Simulation summary

- phosphorus oxynitride (Ima2): DFT (PBEsol) calculated least direct gap 4.43 eV
- K2Sb3 (Fmmm): r2SCAN+rVV10 density 3.92 g/cm³, energy above competing phases 18 meV/atom, cohesive energy 2.49 eV/atom, states at Fermi level 0.05 per eV per atom